Calculated properties

PET-OMat-S (machine-learned potential) run on Cd2Mg2S3Se2Zn in P1, no. 1 finished: Cd4ZnS3Se2–Mg4ZnS3Se2 mixing energy (Imm2 endmembers as reference) = -0.142 meV per atom